First-principles data

HSE06-D3//r²SCAN+rVV10 run on (benzene)(1,3-cyclohexadiene)ruthenium adsorbed on amorphous SiO2 with 4.1 Si-CH3 per nm², coverage 0.69 per nm², intact (remark: not checked against measurements; one small patch, and a learned potential made the glass) finished: binding energy to the surface (negative if bound) = -0.68 eV
B2GP-PLYP-D3(BJ)//ωB97X-D3(BJ) run on dissociative ionization of gaseous SiOF(OH) into SiF(OH) + O⁺ + 2 e⁻ by electron impact (remark: not checked against measurements) finished: thermodynamic energy threshold E_thr at 0 K = 19.12 eV
DFT-PBEsol run on F-doped Σ3 (111)[1-10] coherent twin grain boundary of fcc Rh, 1.33 solute atoms per nm² (remark: the same calculation in r2SCAN missed its lab check) finished: lowest segregation energy E_seg,min with respect to the most stable solute site in bulk Rh (negative if bound) = -0.18 eV
optB88-vdW//rev-vdW-DF2 run on reaction NH* + O* → OH* + N* on Ni/Si-terminated NiSi(010) (axes b < a < c) (remark: not checked against measurements) finished: reaction energy for separately adsorbed reactants and products = 0.69 eV